DFT results

BaPd$_{3}$Al$_{2}$ [P6/mmm, no. 191]; r2SCAN meta-GGA; formation energy per atom -0.80 eV/atom
3R-Nb$_{2}$CS$_{2}$; r2SCAN+D3; formation energy per atom -1.01 eV/atom
SrBe$_{2}$Ge$_{2}$ [I4/mmm, no. 139]; DFT (PBEsol); formation energy per atom -0.28 eV/atom
ScZrCN [R3m]; r2SCAN meta-GGA; formation energy per atom -1.48 eV/atom
AuSnBi [F$\bar{4}$3m, no. 216]; r2SCAN meta-GGA; formation energy per atom 0.02 eV/atom
Nb2SnSb3 [Fmm2]; DFT (PBE); formation energy per atom -0.20 eV/atom
ordered In$_{0.5}$Al$_{0.5}$S [I4/mcm, no. 140]; rev-vdW-DF2; formation energy per atom -0.92 eV/atom
BeTiO$_{3}$ [Amm2, no. 38]; r2SCAN meta-GGA; formation energy per atom -3.08 eV/atom
Ag5Ba2YS6 [C2/m]; r2SCAN meta-GGA; formation energy per atom -1.24 eV/atom
Re2Pt4Si [P4/mmm]; r2SCAN meta-GGA; formation energy per atom -0.24 eV/atom
Li$_{2}$BeH$_{4}$ [Fd$\bar{3}$m, no. 227]; r2SCAN+D3; formation energy per atom -0.30 eV/atom
YPbH [P-6m2]; r2SCAN meta-GGA; formation energy per atom -0.66 eV/atom
MgZnSn$_{2}$O$_{6}$ [R3, no. 146]; r2SCAN meta-GGA; formation energy per atom -2.03 eV/atom
InS [P4$_{2}$/m, no. 84]; HSE06 hybrid DFT; formation energy per atom -0.60 eV/atom; vs experiment: InS (Pnnm): formation enthalpy = -32 kcal/mol (298 K)
Li$_{2}$NiAsH [P4/mmm, no. 123]; r2SCAN meta-GGA; formation energy per atom -0.40 eV/atom
orthorhombic inverse perovskite Sr$_{3}$SiO; r2SCAN+rVV10; formation energy per atom -1.53 eV/atom